When gaseous GeMeCl (name: chloro(methyl)germanium) is calculated with ωB97M-V//ωB97X-D3(BJ) (remark: not checked against measurements), the vertical ionization energy is 9.12 eV, the adiabatic ionization energy is 8.78 eV, the vertical electron affinity is 0.77 eV, the adiabatic electron affinity is 0.97 eV and the anion vertical detachment energy is 1.11 eV.

When gaseous SnH3(NH2) (name: amidotrihydridotin) is calculated with ωB97M-V//ωB97X-D3(BJ) (remark: not checked against measurements), the vertical ionization energy is 9.57 eV and the adiabatic ionization energy is 8.76 eV.

We ran r2SCAN-D4//ωB97X-D3(BJ) on gaseous Bi(NH2) (name: amidobismuth) (remark: not checked against measurements) and found that its vertical ionization energy is 7.50 eV, its adiabatic ionization energy is 7.39 eV, its vertical electron affinity is 0.80 eV, its adiabatic electron affinity is 0.93 eV and its anion vertical detachment energy is 0.92 eV.

We ran r2SCAN-D4//ωB97X-D3(BJ) on gaseous AcOMe (name: methyl acetate) (remark: this method's mean absolute error is over its lab check's limit) and found that its vertical ionization energy is 10.19 eV.